Computed values

[r²SCAN] In3Se (R-3m): mean density of states in a window of roughly ±0.2 eV centred on E_F = 0.360 states/eV per atom, average v_F = 8.955 10⁵ m/s